Relaxed structures from a DFT study of interstitial H near the interface of HfO2 on In-terminated InAs(001)

They can include metastable forms and reference structures, such as a clean host or a free molecule. Learned potentials proposed many of the starting structures, and made any amorphous part.

A periodic cell (As40H3Hf42In48O95, charge +1), relaxed in HSE06:
228
Lattice="12.2171 0 0 0 12.2171 0 -0.5656 0.4822 28.2393" pbc="T T T"
O 1.001 0.701 0.055
In 5.872 3.266 0.233
In 0.073 2.657 0.399
In 8.609 6.862 0.417
In 9.318 11.905 0.452
In 2.897 0.025 0.846
In 2.772 6.539 0.769
As 10.656 7.941 1.623
As 7.373 4.88 1.721
As 10.421 1.613 1.842
As 1.281 4.636 1.789
As 7.38 10.797 1.791
As 4.541 8.031 1.881
As 4.579 1.662 1.961
As 1.283 10.647 2.087
In 11.907 6.223 3.229
In 2.942 3.223 3.324
In 8.888 3.286 3.264
In 9.028 9.28 3.257
In 11.992 0.12 3.413
In 5.914 6.329 3.377
In 6.008 0.108 3.457
In 2.913 9.254 3.544
As 1.365 1.694 4.832
As 10.457 4.72 4.833
As 7.489 1.722 4.896
As 4.382 4.786 4.878
As 1.286 7.659 4.854
As 7.499 7.818 4.86
As 10.446 10.818 4.894
As 4.443 10.847 4.977
In 12.045 3.211 6.346
In 12.029 9.274 6.348
In 2.861 0.179 6.398
In 8.979 0.161 6.423
In 5.91 3.235 6.379
In 2.824 6.237 6.434
In 8.966 6.26 6.381
In 5.981 9.307 6.441
As 4.361 1.73 7.913
As 10.541 1.681 7.896
As 7.417 4.771 7.91
As 4.395 7.78 7.906
As 10.505 7.771 7.903
As 1.364 10.797 7.873
As 1.282 4.746 7.956
As 7.488 10.838 7.979
In 5.878 0.164 9.391
In 9.004 3.25 9.35
In 2.892 9.304 9.442
In -0.176 12.305 9.377
In 2.841 3.248 9.454
In 5.891 6.283 9.461
In 12.006 6.308 9.494
In 9.015 9.261 9.479
As 7.452 1.725 10.806
As 1.277 1.679 10.891
As 4.314 4.828 11.001
As 10.418 4.798 10.969
As 1.344 7.834 11.027
As 7.434 7.771 11.02
As 10.654 10.706 10.968
As 4.429 10.82 10.958
In 8.969 12.285 12.153
In 5.993 3.313 12.318
In 2.835 12.378 12.343
In 11.937 3.201 12.377
In 2.795 6.334 12.62
In 8.93 6.28 12.606
In 5.966 9.336 12.559
In -0.017 9.341 12.733
As 4.468 1.71 13.669
As 10.23 1.694 13.723
As 7.694 10.85 13.891
As 1.238 4.612 14.011
As 7.343 4.699 14.13
As 4.317 7.95 14.136
As 10.577 7.674 14.167
As 1.501 11.078 14.177
In 5.99 12.41 15.096
In 11.818 0.419 15.282
In 3.06 3.188 15.253
In 8.544 2.741 15.484
In 11.526 5.559 15.512
In 5.586 6.096 15.48
In 9.354 9.517 15.587
In 3.265 9.788 15.807
O 11.06 10.795 16.036
O 10.105 4.134 16.121
O 3.888 4.946 16.066
O 5.146 10.868 16.196
O 6.691 1.731 16.421
O 2.696 1.732 16.618
O -0.154 1.954 16.787
H 8.283 9.288 16.918
O 9.421 1.702 17.176
O 1.583 9.338 17.181
O 5.62 6.358 17.635
O 8.465 6.525 17.64
O 10.964 8.321 17.622
O 11.802 5.369 17.699
O 4.175 9.053 17.692
Hf -0.288 10.092 17.709
Hf 10.723 3.209 17.812
Hf 1.433 1.637 18.036
Hf 3.842 5.349 18.065
Hf 5.704 10.403 18.143
Hf 5.849 1.871 18.253
O 4.707 3.431 18.304
O 0.766 11.914 18.335
O 2.287 4.007 18.549
Hf 10.254 6.7 18.5
O 7.557 11.365 18.485
O 4.954 12.327 18.462
O 10.138 10.861 18.633
Hf 9.094 0.485 18.782
O 2.274 6.639 18.809
Hf 2.635 8.772 18.881
Hf 7.106 6.793 18.966
O 6.88 8.871 18.977
O 9.766 4.572 19.146
O 7.573 2.011 19.238
O 0.13 3.065 19.194
Hf 0.757 5.14 19.463
O 10.041 2.099 19.63
O 2.897 10.673 19.633
O 2.656 1.391 19.652
O 0.591 9.482 19.679
Hf 8.61 9.95 19.714
O 9.014 7.771 19.864
O 7.24 5.058 20.047
O 4.374 5.204 20.027
O 11.769 6.856 19.995
Hf 3.509 3.249 20.194
O 5.309 10.471 20.194
Hf 8.47 3.489 20.303
O 4.07 8.063 20.289
O 5.086 1.92 20.389
Hf 1.192 11.409 20.435
Hf 4.222 12.168 20.409
O 11.756 12.511 20.612
O 8.992 11.832 20.715
O 2.149 4.877 21.001
Hf 11.523 2.373 21.106
Hf -0.252 8.428 21.26
O 10.163 9.528 21.259
O -0.305 4.536 21.383
Hf 3.469 6.464 21.436
O 6.784 7.295 21.424
Hf 5.554 8.937 21.496
O 7.614 9.754 21.678
O 1.573 7.671 21.839
O 2.612 12.153 21.774
O 1.172 2.511 21.873
O 5.766 12.34 21.89
O 6.959 3.274 22.008
O 9.709 3.255 21.963
O 8.815 5.852 22.05
Hf 8.77 7.94 22.029
O 0.329 10.41 22.15
Hf 10.533 11.53 22.098
O 3.705 2.855 22.233
Hf 6.854 5.278 22.297
O 4.936 5.523 22.492
Hf 5.491 1.948 22.584
O 11.102 1.18 22.699
O 10.761 7.43 22.652
Hf 10.52 5.097 22.806
H 1.658 7.553 22.799
O 4.258 7.978 22.819
Hf 1.377 4.451 22.892
Hf 2.299 1.434 23.218
O 5.525 10.094 23.22
Hf 7.098 11.412 23.192
O 2.718 5.841 23.337
O 8.982 12.249 23.405
O 0.04 5.62 23.836
Hf 9.795 1.942 24.011
O 8.533 8.071 23.978
O 4.065 1.026 24.07
O 6.66 1.048 24.088
O 11.035 3.515 24.133
O 10.808 10.632 24.053
O 1.863 3.145 24.314
O 6.765 5.378 24.304
O 0.969 12.615 24.324
Hf 4.54 6.131 24.425
Hf 0.682 10.571 24.403
Hf 4.233 9.233 24.587
O 9.776 5.751 24.652
O 0.333 8.558 24.698
O 2.707 10.558 24.7
Hf 10.53 7.81 24.813
O 8.312 3.028 24.857
O 7.708 10.543 24.977
O 5.711 7.816 25.124
O 3.127 7.639 25.242
O 4.106 4.549 25.434
O 10.622 0.932 25.522
Hf 11.498 4.793 25.745
Hf 9.575 11.201 25.669
Hf 7.435 8.589 25.756
Hf 8.208 4.874 25.885
Hf 6.972 1.821 25.957
O 9.651 9.13 26.037
Hf 3.88 12.248 25.996
Hf 1.301 7.34 26.119
O 5.006 10.416 26.069
O 1.309 5.313 26.21
Hf 0.348 0.992 26.287
Hf 2.518 3.672 26.28
O 11.477 6.809 26.253
O 0.224 11.1 26.335
O 2.406 1.45 26.401
O 0.191 3.099 26.606
O 8.052 6.763 26.613
O 8.211 0.502 26.652
O 5.257 1.232 26.678
O 9.907 4.379 26.903
O 6.851 3.633 26.959
H 2.87 6.694 27.407
O 6.914 8.903 27.694
O 10.088 11.173 27.67
O 0.979 8.426 27.759
O 3.491 11.495 27.863
O 3.357 4.014 27.986
In -0.411 10.008 28.209
In 5.177 10.119 28.236

A periodic cell (As40H3Hf42In48O95, net moment 1 μB), relaxed in HSE06:
228
Lattice="12.2171 0 0 0 12.2171 0 -0.5656 0.4822 28.2393" pbc="T T T"
O 0.897 0.727 0.045
In 12.037 2.755 0.25
In 5.903 3.27 0.231
In 8.611 6.879 0.402
In 9.306 11.871 0.442
In 2.865 0.095 0.751
In 2.736 6.529 0.804
As 10.652 7.956 1.62
As 1.204 4.615 1.739
As 7.383 4.892 1.722
As 10.377 1.593 1.848
As 7.361 10.774 1.784
As 4.561 1.675 1.934
As 4.53 8.024 1.876
As 1.307 10.685 2.047
In 11.893 6.221 3.216
In 2.893 3.225 3.274
In 8.864 3.274 3.272
In 9.017 9.272 3.259
In 5.976 0.102 3.43
In 11.997 0.123 3.382
In 5.899 6.323 3.373
In 2.897 9.265 3.522
As 1.353 1.694 4.822
As 10.443 4.716 4.829
As 1.27 7.666 4.84
As 7.455 1.708 4.891
As 4.348 4.772 4.851
As 7.486 7.809 4.862
As 10.442 10.825 4.877
As 4.428 10.842 4.972
In 12.031 3.207 6.341
In 12.011 9.273 6.343
In 2.844 0.175 6.393
In 8.963 0.152 6.414
In 5.876 3.227 6.369
In 2.808 6.232 6.419
In 8.952 6.249 6.383
In 5.966 9.301 6.439
As 4.343 1.718 7.918
As 10.531 1.669 7.889
As 7.395 4.757 7.902
As 4.381 7.767 7.9
As 10.493 7.763 7.903
As 1.35 10.788 7.87
As 1.274 4.738 7.954
As 7.478 10.827 7.977
In 8.99 3.236 9.343
In 2.878 9.289 9.442
In 12.027 12.292 9.383
In 5.864 12.365 9.396
In 2.822 3.232 9.466
In 5.876 6.27 9.463
In 11.999 6.302 9.497
In 9.002 9.248 9.49
As 7.452 1.704 10.802
As 1.269 1.651 10.907
As 4.3 4.814 11.005
As 10.408 4.783 10.961
As 1.333 7.827 11.036
As 7.413 7.759 11.027
As 10.645 10.693 10.975
As 4.418 10.796 10.96
In 8.949 12.257 12.174
In 5.987 3.29 12.309
In 11.922 3.183 12.381
In 2.822 12.334 12.371
In 2.788 6.328 12.635
In 8.92 6.264 12.604
In 5.955 9.327 12.589
In -0.019 9.34 12.757
As 4.49 1.659 13.653
As 10.229 1.668 13.73
As 7.713 10.801 13.916
As 1.23 4.596 14.004
As 7.34 4.672 14.117
As 10.571 7.656 14.162
As 4.296 7.941 14.167
As 1.508 11.043 14.231
In 5.994 12.353 15.111
In 3.079 3.161 15.201
In 11.821 0.414 15.313
In 8.537 2.718 15.488
In 11.515 5.546 15.509
In 5.592 6.076 15.471
In 9.407 9.463 15.677
In 3.237 9.716 15.941
O 3.924 4.885 16.037
O 11.068 10.791 16.04
O 10.085 4.131 16.107
O 5.146 10.818 16.21
O 6.684 1.687 16.425
O 2.689 1.721 16.57
O -0.164 1.979 16.784
H 8.217 9.305 16.907
O 9.407 1.715 17.186
O 1.571 9.265 17.302
O 5.627 6.315 17.617
O 10.908 8.35 17.596
O 11.778 5.378 17.676
O 8.441 6.54 17.662
Hf -0.27 10.105 17.745
Hf 10.703 3.232 17.82
O 4.138 9.058 17.793
Hf 1.449 1.706 18.008
Hf 3.871 5.279 18.045
Hf 5.684 10.363 18.166
Hf 5.85 1.811 18.263
O 4.696 3.349 18.296
O 0.788 11.952 18.278
O 2.282 3.907 18.535
Hf 10.243 6.723 18.518
O 7.539 11.399 18.516
O 4.917 12.286 18.483
O 2.299 6.524 18.633
O 10.117 10.897 18.609
Hf 9.082 0.499 18.797
Hf 7.074 6.808 18.98
O 6.923 8.887 18.971
O 9.741 4.592 19.14
Hf 2.576 8.683 19.068
O 0.102 3.105 19.189
O 7.556 2.03 19.263
Hf 0.779 5.177 19.415
O 10.024 2.132 19.636
O 2.596 1.292 19.659
O 0.472 9.641 19.684
Hf 8.641 9.963 19.718
O 2.905 10.598 19.749
O 9.013 7.783 19.867
O 4.35 5.116 20.026
O 11.754 6.837 19.993
O 7.228 5.081 20.071
Hf 3.475 3.219 20.212
O 4.363 7.904 20.163
O 5.345 10.455 20.228
Hf 8.462 3.51 20.314
O 5.047 1.89 20.413
Hf 1.221 11.526 20.372
Hf 4.239 12.124 20.445
O 11.721 12.545 20.557
O 9 11.845 20.731
O 2.134 4.905 20.967
O 1.865 7.848 20.981
Hf 11.528 2.381 21.094
O 10.223 9.528 21.247
Hf -0.041 8.421 21.299
O -0.297 4.528 21.406
Hf 3.457 6.514 21.383
O 6.869 7.306 21.471
Hf 5.607 8.905 21.488
O 7.666 9.765 21.69
O 1.219 2.522 21.822
O 2.651 12.187 21.811
O 5.8 12.344 21.897
O 9.712 3.237 21.98
O 6.959 3.292 22.018
O 8.862 5.843 22.037
Hf 8.862 7.95 22.003
Hf 10.573 11.513 22.068
O 0.38 10.53 22.152
O 3.725 2.908 22.259
Hf 6.889 5.307 22.324
O 4.985 5.621 22.507
Hf 5.506 1.959 22.584
O 11.163 1.172 22.697
O 10.809 7.428 22.663
Hf 10.547 5.091 22.804
O 4.201 8.07 22.758
Hf 1.402 4.469 22.861
Hf 2.327 1.468 23.206
O 5.577 10.1 23.229
Hf 7.143 11.402 23.152
O 2.706 5.901 23.279
H 0.736 8.278 23.313
O 9.029 12.236 23.417
O 0.069 5.621 23.835
Hf 9.825 1.936 23.98
O 8.565 8.043 23.973
O 10.844 10.617 24.047
O 4.083 1.062 24.088
O 6.699 1.063 24.074
O 11.063 3.512 24.133
O 1.01 0.438 24.341
O 1.872 3.172 24.306
O 6.86 5.332 24.338
Hf 0.718 10.645 24.344
Hf 4.485 6.154 24.407
Hf 4.243 9.254 24.541
O 9.812 5.732 24.684
O 0.378 8.566 24.692
O 2.732 10.589 24.689
Hf 10.529 7.79 24.804
O 8.379 3.013 24.899
O 7.736 10.529 24.958
O 5.725 7.81 25.054
O 3.153 7.655 25.253
O 4.107 4.548 25.392
O 10.633 0.935 25.519
Hf 9.597 11.192 25.641
Hf 11.569 4.801 25.714
Hf 7.446 8.577 25.714
Hf 6.998 1.808 25.946
Hf 8.232 4.862 25.88
O 9.67 9.122 26.026
Hf 3.899 12.246 25.989
Hf 1.344 7.343 26.145
O 5.015 10.418 26.054
O 1.358 5.327 26.203
O 11.524 6.818 26.242
Hf 0.337 1.001 26.301
Hf 2.535 3.661 26.279
O 0.24 11.104 26.309
O 2.418 1.443 26.47
O 8.218 0.479 26.649
O 0.252 3.117 26.575
O 8.079 6.753 26.611
O 5.28 1.228 26.676
O 6.89 3.624 26.968
O 10.023 4.34 26.967
H 2.865 6.705 27.441
O 6.902 8.886 27.658
O 10.094 11.164 27.656
O 0.989 8.437 27.773
O 3.496 11.494 27.857
O 3.401 4.047 27.962
In -0.394 10.03 28.185
In 5.168 10.106 28.212

A periodic cell (As40H3Hf42In48O95, charge -1), relaxed in HSE06:
228
Lattice="12.2171 0 0 0 12.2171 0 -0.5656 0.4822 28.2393" pbc="T T T"
O 0.914 0.674 0.016
In 5.892 3.236 0.232
In 12.085 2.653 0.26
In 8.618 6.877 0.384
In 9.307 11.85 0.429
In 2.857 0.064 0.736
In 2.766 6.479 0.835
As 10.66 7.952 1.606
As 1.208 4.572 1.749
As 7.384 4.874 1.709
As 7.36 10.751 1.777
As 4.554 1.641 1.935
As 10.377 1.562 1.855
As 4.544 8.004 1.895
As 1.302 10.658 2.051
In 11.891 6.201 3.194
In 9.019 9.247 3.248
In 2.894 3.198 3.282
In 8.866 3.262 3.261
In 5.981 0.077 3.426
In 11.997 0.094 3.388
In 5.914 6.301 3.377
In 2.898 9.245 3.521
As 1.351 1.67 4.83
As 10.446 4.702 4.824
As 1.268 7.642 4.836
As 7.459 1.69 4.885
As 4.353 4.753 4.854
As 7.491 7.795 4.869
As 10.436 10.8 4.88
As 4.43 10.824 4.975
In 12.032 3.194 6.34
In 12.013 9.251 6.339
In 8.964 0.136 6.413
In 2.848 0.157 6.396
In 5.881 3.208 6.366
In 2.807 6.216 6.417
In 8.958 6.232 6.383
In 5.968 9.286 6.443
As 4.343 1.708 7.919
As 10.532 1.657 7.888
As 7.396 4.741 7.9
As 10.495 7.748 7.906
As 4.376 7.755 7.902
As 1.349 10.771 7.868
As 1.27 4.726 7.959
As 7.477 10.815 7.983
In 8.993 3.226 9.344
In 2.876 9.28 9.446
In -0.186 12.282 9.381
In 5.864 12.36 9.401
In 2.823 3.223 9.47
In 5.874 6.254 9.459
In 11.997 6.291 9.508
In 9.006 9.234 9.494
As 7.452 1.701 10.805
As 1.269 1.642 10.909
As 4.296 4.811 11.009
As 10.398 4.776 10.97
As 7.406 7.746 11.02
As 1.33 7.823 11.042
As 10.643 10.693 10.972
As 4.409 10.797 10.961
In 8.928 12.235 12.184
In 5.989 3.29 12.312
In 11.917 3.173 12.384
In 2.827 12.343 12.39
In 8.89 6.247 12.617
In 2.781 6.325 12.649
In 5.963 9.336 12.579
In -0.019 9.353 12.758
As 4.516 1.654 13.669
As 10.225 1.652 13.727
As 7.752 10.733 13.916
As 1.234 4.578 13.997
As 7.313 4.672 14.145
As 10.571 7.646 14.14
As 4.301 7.952 14.155
As 1.508 11.047 14.243
In 6.047 12.306 15.072
In 3.133 3.198 15.204
In 11.813 0.414 15.332
In 8.543 2.706 15.486
In 11.517 5.554 15.487
In 5.561 6.096 15.506
In 9.486 9.348 15.806
In 3.252 9.711 15.942
O 3.837 4.981 16.022
O 11.081 10.779 16.038
O 10.077 4.154 16.092
O 5.159 10.813 16.199
O 6.768 1.589 16.405
O 2.679 1.73 16.526
O -0.177 2.02 16.77
H 8.131 9.355 16.861
O 9.421 1.751 17.203
O 1.577 9.242 17.307
O 10.86 8.38 17.551
O 11.771 5.43 17.651
O 5.624 6.328 17.652
O 8.443 6.594 17.672
Hf 10.692 3.288 17.823
O 4.157 9.077 17.799
Hf -0.244 10.131 17.756
Hf 1.444 1.765 17.959
O 4.93 3.401 17.959
Hf 3.949 5.163 18.089
Hf 5.887 1.804 18.22
Hf 5.704 10.386 18.158
O 0.767 11.962 18.197
O 7.544 11.438 18.528
O 4.904 12.29 18.476
O 2.336 3.806 18.555
O 2.331 6.48 18.62
Hf 10.242 6.756 18.551
O 10.116 10.91 18.601
Hf 9.097 0.525 18.806
Hf 7.076 6.851 18.995
O 6.949 8.923 18.975
O 9.725 4.643 19.134
Hf 2.595 8.685 19.064
O 0.093 3.193 19.172
O 7.547 2.046 19.291
Hf 0.803 5.288 19.36
O 2.494 1.205 19.63
O 10.014 2.198 19.639
O 0.468 9.674 19.683
Hf 8.653 9.992 19.741
O 2.893 10.59 19.757
O 9.03 7.822 19.889
O 11.779 6.85 19.997
O 4.286 4.925 20.083
O 7.225 5.134 20.091
O 4.426 7.833 20.143
O 5.336 10.444 20.222
Hf 8.443 3.546 20.322
Hf 1.222 11.617 20.304
O 4.889 1.95 20.391
Hf 3.195 3.137 20.422
Hf 4.237 12.12 20.427
O 11.707 0.416 20.479
O 9.012 11.886 20.721
O 1.895 7.847 20.921
O 2.055 4.971 20.986
Hf 11.527 2.442 21.063
O 10.238 9.571 21.264
Hf 3.469 6.49 21.366
Hf 0.047 8.541 21.396
O -0.3 4.505 21.5
O 6.903 7.348 21.507
Hf 5.61 8.908 21.496
O 1.356 2.556 21.694
O 7.676 9.805 21.7
O 2.664 12.222 21.794
O 5.821 12.39 21.834
O 6.939 3.325 22.002
O 9.687 3.267 21.986
O 8.886 5.89 22.047
Hf 8.915 7.995 22.039
O 0.335 10.691 22.058
Hf 10.59 11.579 22.051
Hf 6.907 5.348 22.348
O 3.727 2.971 22.401
O 5.004 5.673 22.515
Hf 5.495 1.991 22.56
O 11.211 1.239 22.675
O 10.865 7.49 22.721
O 4.174 8.094 22.732
Hf 10.543 5.124 22.847
Hf 1.379 4.5 22.907
H 1.071 8.776 23.031
Hf 7.137 11.424 23.129
Hf 2.302 1.427 23.241
O 5.563 10.125 23.223
O 2.71 5.905 23.269
O 9.029 12.28 23.386
O 0.065 5.651 23.897
O 6.671 1.083 24.046
Hf 9.827 1.957 23.964
O 8.566 8.047 23.993
O 10.846 10.637 24.014
O 4.056 1.006 24.074
O 11.06 3.524 24.146
Hf 0.719 10.454 24.231
O 1.778 3.132 24.306
O 1.006 12.558 24.306
O 6.86 5.31 24.352
Hf 4.455 6.142 24.422
Hf 4.211 9.231 24.521
O 9.796 5.713 24.718
O 2.729 10.574 24.709
O 8.371 3 24.898
Hf 10.535 7.779 24.906
O 7.739 10.548 24.926
O 5.705 7.794 25.034
O 0.197 8.652 25.088
O 3.111 7.639 25.264
O 4.072 4.519 25.378
O 10.632 0.93 25.493
Hf 9.608 11.193 25.626
Hf 7.422 8.595 25.697
Hf 11.553 4.765 25.761
Hf 6.985 1.786 25.934
Hf 8.232 4.844 25.901
O 5.019 10.375 26.046
Hf 3.879 12.196 25.967
O 9.612 9.131 26.058
Hf 0.346 0.918 26.235
O 1.35 5.303 26.221
Hf 1.292 7.343 26.205
Hf 2.506 3.631 26.28
O 0.252 11.091 26.313
O 2.419 1.411 26.435
O 11.475 6.734 26.355
O 8.219 0.466 26.638
O 0.253 3.079 26.591
O 8.061 6.751 26.601
O 5.278 1.173 26.652
O 6.867 3.59 26.97
O 9.988 4.285 26.981
H 2.888 6.669 27.471
O 10.107 11.167 27.647
O 6.891 8.875 27.655
O 1 8.387 27.881
O 3.487 11.458 27.852
O 3.388 3.991 27.959
In -0.347 10.045 28.129
In 5.158 10.081 28.202
